{"formula": "C40 TiSi2", "sg": "P6222", "xc": "DFT-r2SCAN", "density of states at the Fermi level [per eV per atom]": 0.39}
{"formula": "ordered Ba₀.₅Sr₀.₅Ni₂Si", "sg": "P6̄m2", "xc": "DFT-r2SCAN", "density of states at the Fermi level [per eV per atom]": 0.62}
{"formula": "YMnAl₅", "sg": "P4/mmm", "xc": "DFT-r2SCAN", "density of states at the Fermi level [per eV per atom]": 0.43}
{"formula": "TmTl", "sg": "Pm3̄m", "xc": "DFT-r2SCAN", "density of states at the Fermi level [per eV per atom]": 0.72}
{"formula": "Nb₂AuSn", "sg": "I4/mmm", "xc": "DFT-r2SCAN", "density of states at the Fermi level [per eV per atom]": 0.30}
{"formula": "Ca₂Ni₇ZnAs₃", "sg": "I4̄m2", "xc": "DFT-r2SCAN", "density of states at the Fermi level [per eV per atom]": 0.55}
{"formula": "NbVFe₂Sb₂", "sg": "Pm", "xc": "DFT-r2SCAN", "density of states at the Fermi level [per eV per atom]": 0.011}
{"formula": "Ba₅In₂Al₃Sn", "sg": "P6̄m2", "xc": "DFT-r2SCAN", "density of states at the Fermi level [per eV per atom]": 0.36}
{"formula": "V2Ni3Ga", "sg": "Cmmm", "xc": "DFT-r2SCAN", "density of states at the Fermi level [per eV per atom]": 0.62}
{"formula": "Y₃Ni₂", "sg": "Cmmm", "xc": "DFT-r2SCAN", "density of states at the Fermi level [per eV per atom]": 0.82}
{"formula": "Y2PdAu3Ge4", "sg": "P-4m2", "xc": "DFT-r2SCAN", "density of states at the Fermi level [per eV per atom]": 0.35}
{"formula": "Ba₈MgIn₂", "sg": "C2/m", "xc": "DFT-r2SCAN", "density of states at the Fermi level [per eV per atom]": 0.72}
{"formula": "LaNi9Ge2", "sg": "I41/amd", "xc": "DFT-r2SCAN", "density of states at the Fermi level [per eV per atom]": 0.58}
{"formula": "YTiMnGe₂", "sg": "I4̄m2", "xc": "DFT-r2SCAN", "density of states at the Fermi level [per eV per atom]": 0.44}
{"formula": "NiIr₃", "sg": "P6̄m2", "xc": "DFT-r2SCAN", "density of states at the Fermi level [per eV per atom]": 1.10}
{"formula": "Ta₃MoCo₂", "sg": "Fmm2", "xc": "DFT-r2SCAN", "density of states at the Fermi level [per eV per atom]": 0.79}
{"formula": "NaBa₃PdO₆", "sg": "R3̄c", "xc": "DFT-r2SCAN", "density of states at the Fermi level [per eV per atom]": 0.60}
{"formula": "MnFeGe", "sg": "Pnma", "xc": "DFT-r2SCAN", "density of states at the Fermi level [per eV per atom]": 0.48}
{"formula": "YHfPt₄Ga₂", "sg": "P6̄m2", "xc": "DFT-r2SCAN", "density of states at the Fermi level [per eV per atom]": 0.43}
{"formula": "SrGaAl", "sg": "P6̄m2", "xc": "DFT-r2SCAN", "density of states at the Fermi level [per eV per atom]": 0.43}
{"formula": "Ti₃ZnAl", "sg": "Cmcm", "xc": "DFT-r2SCAN", "density of states at the Fermi level [per eV per atom]": 0.46}
{"formula": "Co₂CrGe Heusler alloy", "xc": "DFT-r2SCAN", "density of states at the Fermi level [per eV per atom]": 0.49}
{"formula": "Fe4Pt5Au", "sg": "P4/mmm", "xc": "DFT-r2SCAN", "density of states at the Fermi level [per eV per atom]": 0.63}
{"formula": "SnTeSe", "sg": "Pmn21", "xc": "r2SCAN+rVV10", "density of states at the Fermi level [per eV per atom]": 0.11}
{"formula": "In5Bi", "sg": "C2/m", "xc": "DFT-r2SCAN", "density of states at the Fermi level [per eV per atom]": 0.49}
{"formula": "Ti6Al2O", "sg": "Fm-3m", "xc": "DFT-r2SCAN", "density of states at the Fermi level [per eV per atom]": 0.12}
{"formula": "PdAuAl₄", "sg": "P4/mmm", "xc": "DFT-r2SCAN", "density of states at the Fermi level [per eV per atom]": 0.35}
{"formula": "TiWB₄", "sg": "Immm", "xc": "DFT-r2SCAN", "density of states at the Fermi level [per eV per atom]": 0.30}
{"formula": "HfZr3Si2", "sg": "Fmm2", "xc": "DFT-r2SCAN", "density of states at the Fermi level [per eV per atom]": 0.44}
{"formula": "Cs₆Au₂O", "sg": "P2₁/c", "xc": "DFT-r2SCAN", "density of states at the Fermi level [per eV per atom]": 0.61}
{"formula": "LaScAl₄", "sg": "R3̄m", "xc": "DFT-r2SCAN", "density of states at the Fermi level [per eV per atom]": 0.66}
{"formula": "ordered Ta₀.₅Nb₁.₅Ga", "sg": "Cmmm", "xc": "DFT-r2SCAN", "density of states at the Fermi level [per eV per atom]": 0.52}